Computed values

ZnTe
functional: r2SCAN+rVV10
formation enthalpy: -0.53 eV/atom
measured: formation enthalpy = -28.1 kcal/mol (298 K)

cubic ZrTi₃N (Pm3̄m, #221)
functional: r2SCAN, for the best-conducting or the mean polarisation
remark: above a zero of ε1 at 1.54 eV that is too damped to count
energy of the lowest-lying plasmon mode for the most conducting or the mean polarization: 12.95 eV

tetragonal Ti₄Ir₃ (I4/mmm, #139), start: r²SCAN
functional: G₀W₀@r2SCAN
hot-electron lifetime at 2 eV (G0W0): 2.86 fs
single-shot GW inelastic MFP of excited electrons at 2 eV: 0.9 nm
G0W0 quasiparticle lifetime of holes 2 eV below the Fermi level: 7.6 fs
G0W0 hole inelastic mean free path at 2 eV: 3.3 nm
single-shot GW inelastic MFP of excited electrons at 5 eV: 0.7 nm

orthorhombic AgTa₃O₈ (Ibam, #72)
functional: HSE06 hybrid DFT
theoretical lowest direct bandgap: 3.71 eV

rocksalt PbTe (Fm3̄m, #225)
functional: HSE06 hybrid DFT
theoretical lowest direct bandgap: 1.18 eV
measured: smallest direct gap = 0.32 eV (rocksalt, 300 K)

ThSiO4 (I41/amd)
functional: HSE06 hybrid DFT
formation enthalpy: -3.50 eV/atom
measured: formation enthalpy = -2117.5 kJ/mol (thorite, 298.15 K)

9R-BaMnO₃, (101̄1) slab
functional: r2SCAN+U
surface energy γ: 0.87 J/m2

skutterudite NiP₃
functional: r2SCAN meta-GGA
shear modulus G: 85 GPa
elastic modulus: 209 GPa

orthorhombic Nb₄SiTe₄ (Pbam, #55)
functional: DFT (PBEsol)
bulk modulus K: 25 GPa

Li2PbO3 (C2/c)
functional: HSE06 hybrid DFT
theoretical lowest direct bandgap: 2.59 eV
theoretical band-gap energy (incl. SOC): 2.39 eV
D_calc: 7.01 g cm⁻³
E_compound − E_competing phases: -18 meV/atom

tetragonal ThRu₂Si₂ (I4/mmm, #139)
functional: rev-vdW-DF2
formation enthalpy: -0.91 eV/atom

monoclinic Sc₆SbS₅ (C2/m, #12)
functional: the Boltzmann equation for a metal (on r2SCAN's electron-phonon coupling, with PBEsol's spin-orbit correction)
r2SCAN electron mean free path at room temperature, including any spin-orbit correction: 3.0 nm
intrinsic (phonon-limited) resistivity ρ at room temperature: 58.99 μΩ cm
line resistivity at 8 nm linewidth and 300 K (square cross-section, r2SCAN with any spin-orbit coupling correction): 70.7 μΩ cm
r2SCAN Drude scattering time τ of electrons at room temperature, including any SOC correction: 6.1 fs
resistivity anisotropy ρ_max/ρ_min (r2SCAN, with any spin-orbit correction): 1.50
lowest principal value of ρe-ph at room temperature from r2SCAN with any correction for spin-orbit interaction: 51.93 μΩ cm

cubic AgCdSb (F4̄3m, #216)
functional: r2SCAN+rVV10
mean atomic volume: 23.7 Å3/atom

orthorhombic Fe₁₃Ga₃ (Amm2, #38)
functional: r2SCAN meta-GGA
mean atomic volume: 12.1 Å3/atom

MgMnO₃ ilmenite
functional: Boltzmann equation in the hybrid HSE06
off-diagonal share of the lattice thermal conductivity at room temperature in an HSE06 BTE calculation: 1.49 %
mean phonon Γ/ω (HSE06, 300 K): 0.9 %

tetragonal Pd₈In₂Te (P4/mmm, #123), (113) slab
functional: r2SCAN meta-GGA
electron work function: 4.63 eV